DFT results

the dissociation of adsorbed H2O2 into 2 adsorbed OH on Rh(111) with 3.0 preadsorbed PF3 per nm² (cell cross-section 1.01 nm^2) was studied in harmonic transition-state theory on RPBE//rev-vdW-DF2 (remark: any barrier to entering the layer is left out), where its common logarithm of the reaction probability per surface collision from the gas phase at 300 °C, layer blocking not included equals -5.2. Within harmonic transition-state theory on optB88-vdW//rev-vdW-DF2, MoOCl3* → MoCl3* + O* on Mo(110) already carrying 3.6 × 10¹⁴ C2H5/cm² (cell cross-section 1.12 nm^2) (remark: the same calculation in rev-vdW-DF2 missed its lab check on clean surfaces' barriers; the layer rearranges into a higher form than its reference, and a lower one may exist; only an estimate, as no saddle converged; may be too fast, as any rise to the separated fragments isn't counted) is found to have a common logarithm of the reaction probability per surface collision from the gas phase at 300 °C, layer blocking not included of 0.0.